With RPA@r2SCAN, we obtain for Sc2ZrIn [P4/mmm] a formation energy from the elements of -0.3 eV atom⁻¹.